A neutral scandium-site vacancy (V_Sc) (site 2 of 3) in InN6Sc3Y2 (C2, No. 5) (36 atoms per supercell, pure elements as reference) was studied in mBEEF (remark: doubtful: it includes the strain energy of another functional's geometry), where its E_form equals 9.25 eV.
Neutral aluminum on the germanium site (Al_Ge) in AlGeSc (P4/nmm, No. 129) (24 atoms per supercell, pure elements as reference) was studied in DFT-r2SCAN, where its E_form equals 0.54 eV.
A neutral In-on-Sc antisite in ScCuIn (P31m) (27-atom cell, from the pure elements) was studied in r2SCAN+SOC, where its E_form equals 1.51 eV.
Within DFT-PBEsol, neutral tin on the rhodium site (Sn_Rh) in CaRh3Sn2 (P6mm, No. 183) (36 atoms per supercell, pure elements as reference) (remark: doubtful) is found to have an E_form of 0.93 eV.